Computed values

| Crystal | Space group | Case | Functional | Formation energy [eV] |
|---|---|---|---|---|
| COSc2 | P-6m2 | V(Sc)^× (next to 2 C and 3 O), 32-atom cell, from the pure elements | PET-OMAD-S (machine-learned potential) | 5.66 |